First-principles data

crystal; space group; system; method; remark; result
CaB2SnO6; R-3, no. 148; V_Ca⁰ defect, 40-atom simulation cell; DFT (r2SCAN); -; "mean outward relaxation of the nearest neighbours around the defect 0.060 Å; maximum host-atom displacement Δr_max 0.060 Å"
ordered Hf0.5Ti0.5SSe; P2/m, no. 10; Se_S⁰ defect, 24-atom simulation cell; r²SCAN+D3(BJ); -; "mean outward relaxation of the nearest neighbours around the defect 0.035 Å; maximum host-atom displacement Δr_max 0.037 Å"
MoNi2Si2; P4/mbm, no. 127; Si_Mo⁰ defect, 30-atom simulation cell; DFT (r2SCAN); -; "mean outward relaxation of the nearest neighbours around the defect -0.007 Å; maximum host-atom displacement Δr_max 0.060 Å"
GeSiCSn; Pm, no. 6; V_Sn⁰ defect (site 1 of 2), 32-atom simulation cell; DFT (r2SCAN); doubtful: the result may have an error that comes from the set-up or the analysis; mean outward relaxation of the nearest neighbours around the defect -0.158 Å
ordered AgSn1.5Ge0.5Te3; P-1, no. 2; Ge_Te⁰ defect (next to 2 Ag, 1 Ge and 3 Sn), 36-atom simulation cell; DFT (r2SCAN); -; "mean outward relaxation of the nearest neighbours around the defect -0.221 Å; maximum host-atom displacement Δr_max 0.380 Å"
RbK2LaI6; R3; neutral La-on-K antisite (site 2 of 2), 30-atom cell; DFT (r2SCAN); -; "mean outward relaxation of the nearest neighbours around the defect -0.244 Å; maximum host-atom displacement Δr_max 0.420 Å"
Mg2Cd2S3Se; Cm; neutral Mg vacancy (next to 3 S and 1 Se), 32-atom cell; DFT (r2SCAN); -; "mean outward relaxation of the nearest neighbours around the defect 0.112 Å; maximum host-atom displacement Δr_max 0.598 Å"
BaClBr; Pnma, no. 62; Cl_Br⁰ defect, 24-atom simulation cell; hybrid DFT (HSE06); -; "mean outward relaxation of the nearest neighbours around the defect -0.075 Å; maximum host-atom displacement Δr_max 0.103 Å"
ordered Cd0.75Zn0.25S0.5Te0.5; Pm, no. 6; V_Cd⁰ defect (site 1 of 3), 32-atom simulation cell; DFT (r2SCAN); -; "mean outward relaxation of the nearest neighbours around the defect -0.098 Å; maximum host-atom displacement Δr_max 0.222 Å"
W2Ru3Co3; P-6m2; neutral Co vacancy, 24-atom cell; DFT (r2SCAN); -; "mean outward relaxation of the nearest neighbours around the defect 0.005 Å; maximum host-atom displacement Δr_max 0.074 Å"
ZrPd14In; P4/mmm, no. 123; V_Pd⁰ defect (site 5 of 5), 32-atom simulation cell; DFT (r2SCAN); -; "mean outward relaxation of the nearest neighbours around the defect -0.041 Å; maximum host-atom displacement Δr_max 0.068 Å"
Al2S3; I41md, no. 109; V_S⁰ defect (2-fold site), 40-atom simulation cell; hybrid DFT (HSE06); -; "mean outward relaxation of the nearest neighbours around the defect -0.308 Å; maximum host-atom displacement Δr_max 0.350 Å"